Calculated properties

compound, space group, case, functional, theoretical widest gap near the Fermi level [eV], theoretical gap between filled and empty levels [eV]
MgCd5ZnTe7, #160, "neutral Te vacancy (site 6 of 7), 42-site supercell", HSE12s, 1.704, 1.704